Calculated properties

| compound | system | theory | remark | result |
|---|---|---|---|---|
| electron-impact cracking of BF2(OH2) gas to BF(OH2)⁺ + F + 2e⁻ | - | r²SCAN-D4//ωB97X-D3(BJ) | not checked against measurements | thermochemical threshold at 0 K 13.04 eV |
| bare α-Al2O3(0001) | surface Al atom (bonded to 3 O, and to Br of the adsorbate; 0.5 Å above the adsorbate-free surface's top heavy atom) beside reacted HBr (split into Br (on Al) and H (on O)), coverage 0.73 per nm² | r²SCAN+rVV10 | other products may be lower | length of the shortest aluminum–oxygen bond 1.72 Å; longest Al–O bond length 1.88 Å; length of the Al-Br bond to the adsorbed species 2.28 Å |
| reaction Al(C2H5)(EtCp)* → Al(C2H5)* + (EtCp)* on Al-terminated RuAl(100) | - | optB88-vdW//rev-vdW-DF2 | the same calculation in rev-vdW-DF2 missed its lab check | forward barrier E_a,fwd, referenced to the adsorbed reactant 0.62 eV |
| stack of HfO2 (monoclinic, (010) orientation) between TiN(001) electrodes with its oxygen content raised by 7.5 atoms/nm² | N atom (bonded to 5 Ti at 1.89 to 2.33 Å and 1 Al at 2.28 Å; bonded to the added Al; 0.3 Å into the electrode from the electrode's outer plane) at Al on N's site (in the electrode's outer plane) in a stack | PBEsol ΔSCF on r²SCAN geometries | atoms' shifts narrowly missed their lab check; one small model of the interface; includes a wider rearrangement of the stack; atoms move off their sites | N 1s binding energy shift with respect to the same atom without the defect 0.99 eV; N 1s chemical shift due to initial-state effects, relative to the same atom in the defect-free system 0.83 eV; N 1s ΔBE, final-state part (with defect minus without, same atom) 0.16 eV |